{"compound": "low-density a-InGaZnO4 model with ρ = 5.24 g·cm⁻³", "system": "O atom (bonded to 2 In and 1 Zn at 1.90 to 2.09 Å), defect-free, quenched sample 3", "method": "LAK on r2SCAN geometries", "remark": "such values missed their lab check; a learned potential made the glass", "¹⁷O NMR quadrupolar coupling parameter C_Q [MHz]": 3.51}